Simulation summary

We ran PBEsol on Ni2GeO4 [Fd-3m] and found that its largest local magnetic moment (spin contribution) is 1.538 Bohr magnetons. When it is measured, the ordered moment is 2.2 μB (spinel, for Ni, neutron diffraction). When RbKSr6 [P-6m2] is calculated with LDA, the V/N is 49.0 Å³ per atom. When a C-on-N substitution in hexagonal tungsten mononitride [P-6m2] (on 1 of 18 sublattice sites) is calculated with PBE, the electronic DOS in a window of about ±0.4 eV centered on the Fermi energy is 0.498 states/eV per atom. We ran r2SCAN+D3(BJ) on a freestanding sheet of In2SSe [P63mc] (2L) and found that its mean NN distance is 2.583 Å, its thickness between the outermost atoms is 13.56 Å and its average spacing between adjacent layers is 8.331 Å. We ran PBE+D3(BJ) on a neutral Sn-site vacancy in Se4SnTi [P-3m1] (24-atom supercell, referenced to the pure elements) and found that its E_form is 3.98 eV. We ran PBE on Mg substituting for Zn in PdZnAl4 [I222] (under -1.2% of biaxial strain in the (100) plane, 1 in 4) and found that its electronic DOS in a window of about ±0.4 eV centered on the Fermi energy is 0.353 states/eV per atom. When Mn substituting for Sn (next to 2 Ge and 2 Si) in Sn3Si3Ge10 [Imm2] (1 in 6) is calculated with AM05+U (remark: doubtful: the moment doesn't fit the electron count, so bands are partly filled on this k-mesh), the net spin magnetization integrated over the cell is 3.669 Bohr magnetons and the largest local magnetic moment (spin contribution) is 4.274 Bohr magnetons. We ran HSE06 on BiBrCl5Cs2In [I4mm] (remark: doubtful: it includes the strain energy of another functional's geometry) and found that its formation energy referenced to the Fm-3m phases of Cs2InBiCl6 and Cs2InBiBr6 is -3.096 meV/atom. When a neutral Te-site vacancy (next to 1 Bi and 2 Sb) in a sheet of Bi3SbSe2Te4 (20 atoms per supercell) is calculated with PBE (remark: doubtful), the ionisation energy is 5.14 eV. We ran WC on a Bi-on-As substitution (site 2 of 3) in AlAs3Ga5P3 [Pm] (on 1 of 6 sublattice sites) and found that its theoretical max. energy gap near EF is 0.576 eV and its theoretical energy separation between the highest filled and lowest empty states is 0.576 eV. We ran GFN1-xTB (tight binding) on a neutral W antisite on the Se site (site 7 of 7) in NbSSe7W3 [P3m1] (36 atoms per supercell) and found that its electronic DOS in a window of about ±0.4 eV centered on the Fermi energy is 0.312 states/eV per atom. We ran PET-OMat-S (machine-learned potential) on Be2Co4GaGe [R-3m] and found that its bulk modulus is 199 GPa.